Computed values

1. gaseous Ti(OMe)2, name: dimethoxotitanium: binary-encounter-Bethe (BEB) theory on G0W0 levels//ωB97X-D3(BJ) (remark: not checked against measurements) total electron-impact ionization cross section at 50 eV 13.5 Å², total electron-impact ionization cross section at 70 eV 14.4 Å², total electron-impact ionization cross section at 100 eV 14.3 Å², total electron-impact ionization cross section at 200 eV 11.7 Å², total electron-impact ionization cross section at 500 eV 7.06 Å², total electron-impact ionization cross section at 1000 eV 4.33 Å²
2. gaseous InMe2(NH3), name: amminedimethylindium: binary-encounter-Bethe (BEB) theory on G0W0 levels//ωB97X-D3(BJ) (remark: not checked against measurements) total electron-impact ionization cross section at 50 eV 15.0 Å², total electron-impact ionization cross section at 70 eV 15.6 Å², total electron-impact ionization cross section at 100 eV 15.0 Å², total electron-impact ionization cross section at 200 eV 11.9 Å², total electron-impact ionization cross section at 500 eV 7.08 Å², total electron-impact ionization cross section at 1000 eV 4.32 Å²
3. gaseous Mo(iPrCp)H2, name: dihydrido(isopropylcyclopentadienyl)molybdenum: binary-encounter-Bethe (BEB) theory on G0W0 levels//ωB97X-D3(BJ) (remark: not checked against measurements) total electron-impact ionization cross section at 50 eV 26.4 Å², total electron-impact ionization cross section at 70 eV 27.5 Å², total electron-impact ionization cross section at 100 eV 26.5 Å², total electron-impact ionization cross section at 200 eV 20.7 Å², total electron-impact ionization cross section at 500 eV 12.0 Å², total electron-impact ionization cross section at 1000 eV 7.25 Å²
4. gaseous Ni(PMe3), name: (trimethylphosphine)nickel: binary-encounter-Bethe (BEB) theory on Hartree-Fock orbitals with an ωB97M-V threshold (remark: not checked against measurements; its ionization threshold is unsure; a ground state's spin is unsure) total electron-impact ionization cross section at 50 eV 16.0 Å², total electron-impact ionization cross section at 70 eV 17.1 Å², total electron-impact ionization cross section at 100 eV 17.0 Å², total electron-impact ionization cross section at 200 eV 14.2 Å², total electron-impact ionization cross section at 500 eV 8.94 Å², total electron-impact ionization cross section at 1000 eV 5.61 Å²
5. gaseous YEt2(NH2), name: amidodiethylyttrium: binary-encounter-Bethe (BEB) theory on Hartree-Fock orbitals with an ωB97M-V threshold (remark: not checked against measurements) total electron-impact ionization cross section at 50 eV 18.0 Å², total electron-impact ionization cross section at 70 eV 18.9 Å², total electron-impact ionization cross section at 100 eV 18.3 Å², total electron-impact ionization cross section at 200 eV 14.3 Å², total electron-impact ionization cross section at 500 eV 8.34 Å², total electron-impact ionization cross section at 1000 eV 5.03 Å²
6. gaseous Ru(MeCp)(dmpd), name: (2,4-dimethylpentadienyl)(methylcyclopentadienyl)ruthenium: binary-encounter-Bethe (BEB) theory on G0W0 levels//ωB97X-D3(BJ) (remark: not checked against measurements) total electron-impact ionization cross section at 50 eV 40.8 Å², total electron-impact ionization cross section at 70 eV 42.5 Å², total electron-impact ionization cross section at 100 eV 40.9 Å², total electron-impact ionization cross section at 200 eV 32.1 Å², total electron-impact ionization cross section at 500 eV 18.7 Å², total electron-impact ionization cross section at 1000 eV 11.3 Å²
7. gaseous PtCp2, name: bis(cyclopentadienyl)platinum: binary-encounter-Bethe (BEB) theory on Hartree-Fock orbitals with an ωB97M-V threshold (remark: not checked against measurements) total electron-impact ionization cross section at 50 eV 27.0 Å², total electron-impact ionization cross section at 70 eV 28.4 Å², total electron-impact ionization cross section at 100 eV 27.5 Å², total electron-impact ionization cross section at 200 eV 21.9 Å², total electron-impact ionization cross section at 500 eV 12.9 Å², total electron-impact ionization cross section at 1000 eV 7.82 Å²
8. gaseous TaHCl3, name: trichlorohydridotantalum: binary-encounter-Bethe (BEB) theory on G0W0 levels//ωB97X-D3(BJ) (remark: not checked against measurements) total electron-impact ionization cross section at 50 eV 14.8 Å², total electron-impact ionization cross section at 70 eV 15.3 Å², total electron-impact ionization cross section at 100 eV 14.6 Å², total electron-impact ionization cross section at 200 eV 11.3 Å², total electron-impact ionization cross section at 500 eV 6.47 Å², total electron-impact ionization cross section at 1000 eV 3.88 Å²
9. gaseous Ni(dmap)2, name: bis(1-dimethylamino-2-propoxo)nickel: binary-encounter-Bethe (BEB) theory on G0W0 levels//ωB97X-D3(BJ) (remark: not checked against measurements) total electron-impact ionization cross section at 50 eV 39.3 Å², total electron-impact ionization cross section at 70 eV 42.3 Å², total electron-impact ionization cross section at 100 eV 42.0 Å², total electron-impact ionization cross section at 200 eV 34.7 Å², total electron-impact ionization cross section at 500 eV 21.2 Å², total electron-impact ionization cross section at 1000 eV 13.1 Å²
10. gaseous Mo(NtBu)2(NH2), name: amidobis(tert-butylimido)molybdenum: binary-encounter-Bethe (BEB) theory on G0W0 levels//ωB97X-D3(BJ) (remark: not checked against measurements) total electron-impact ionization cross section at 50 eV 35.4 Å², total electron-impact ionization cross section at 70 eV 37.2 Å², total electron-impact ionization cross section at 100 eV 36.0 Å², total electron-impact ionization cross section at 200 eV 28.4 Å², total electron-impact ionization cross section at 500 eV 16.6 Å², total electron-impact ionization cross section at 1000 eV 10.1 Å²
11. gaseous Ru(NMe2)2, name: bis(dimethylamido)ruthenium: binary-encounter-Bethe (BEB) theory on G0W0 levels//ωB97X-D3(BJ) (remark: not checked against measurements) total electron-impact ionization cross section at 50 eV 25.0 Å², total electron-impact ionization cross section at 70 eV 26.1 Å², total electron-impact ionization cross section at 100 eV 25.2 Å², total electron-impact ionization cross section at 200 eV 19.9 Å², total electron-impact ionization cross section at 500 eV 11.7 Å², total electron-impact ionization cross section at 1000 eV 7.06 Å²
12. gaseous MnCp, name: (cyclopentadienyl)manganese: binary-encounter-Bethe (BEB) theory on G0W0 levels//ωB97X-D3(BJ) (remark: not checked against measurements) total electron-impact ionization cross section at 50 eV 15.2 Å², total electron-impact ionization cross section at 70 eV 15.9 Å², total electron-impact ionization cross section at 100 eV 15.4 Å², total electron-impact ionization cross section at 200 eV 12.4 Å², total electron-impact ionization cross section at 500 eV 7.45 Å², total electron-impact ionization cross section at 1000 eV 4.57 Å²
13. gaseous CoCp(PMe3), name: (cyclopentadienyl)(trimethylphosphine)cobalt: binary-encounter-Bethe (BEB) theory on G0W0 levels//ωB97X-D3(BJ) (remark: not checked against measurements) total electron-impact ionization cross section at 50 eV 29.3 Å², total electron-impact ionization cross section at 70 eV 30.9 Å², total electron-impact ionization cross section at 100 eV 30.3 Å², total electron-impact ionization cross section at 200 eV 24.6 Å², total electron-impact ionization cross section at 500 eV 14.9 Å², total electron-impact ionization cross section at 1000 eV 9.15 Å²
14. gaseous Ni(OMe), name: methoxonickel: binary-encounter-Bethe (BEB) theory on G0W0 levels//ωB97X-D3(BJ) (remark: not checked against measurements) total electron-impact ionization cross section at 50 eV 8.66 Å², total electron-impact ionization cross section at 70 eV 9.47 Å², total electron-impact ionization cross section at 100 eV 9.69 Å², total electron-impact ionization cross section at 200 eV 8.60 Å², total electron-impact ionization cross section at 500 eV 5.70 Å², total electron-impact ionization cross section at 1000 eV 3.66 Å²